a single F adatom on bare GaAs(110) was studied in transition-state theory on r²SCAN+rVV10 (remark: this method missed its lab check on barriers; a lower route may have been missed), where its rate per path of hopping in the second easiest direction (25 °C) equals 5e-15 s⁻¹, its rate per path of hopping in the second easiest direction (100 °C) equals 1.5e-09 s⁻¹, its rate per path of hopping in the second easiest direction (250 °C) equals 0.0026 s⁻¹ and its rate per path of hopping in the second easiest direction (400 °C) equals 7.4 s⁻¹.
Within transition-state theory on rev-vdW-DF2 with r²SCAN+rVV10's prefactor, one Al adatom on adsorbate-free anatase TiO2(101) (remark: the same calculation in r2SCAN+rVV10 missed its lab check on barriers; the adatom is metastable, as it's lower once it enters or rearranges the surface; it lies within the top layers, so is no ordinary adatom) is found to have a rate per path of hopping in the second easiest direction (25 °C) of 2.6e-20 s⁻¹, a rate per path of hopping in the second easiest direction (100 °C) of 1.3e-13 s⁻¹, a rate per path of hopping in the second easiest direction (250 °C) of 6e-06 s⁻¹ and a rate per path of hopping in the second easiest direction (400 °C) of 0.11 s⁻¹.
Within transition-state theory on PBEsol with r²SCAN+rVV10's prefactor, an isolated In atom on the clean (10-10) surface of wurtzite-phase ZnO (remark: the same calculation in r2SCAN+rVV10 missed its lab check on barriers) is found to have a rate per path of hopping in the second easiest direction (25 °C) of 6.1e-07 s⁻¹, a rate per path of hopping in the second easiest direction (100 °C) of 0.0033 s⁻¹, a rate per path of hopping in the second easiest direction (250 °C) of 59 s⁻¹ and a rate per path of hopping in the second easiest direction (400 °C) of 14000 s⁻¹.
Within transition-state theory on RPBE with r²SCAN+rVV10's prefactor, a single sulfur atom on the (110) face of copper (remark: the same calculation in r2SCAN+rVV10 missed its lab check on barriers) is found to have a rate per path of hopping in the second easiest direction (25 °C) of 0.40 s⁻¹, a rate per path of hopping in the second easiest direction (100 °C) of 150 s⁻¹, a rate per path of hopping in the second easiest direction (250 °C) of 130000 s⁻¹ and a rate per path of hopping in the second easiest direction (400 °C) of 5.3e+06 s⁻¹.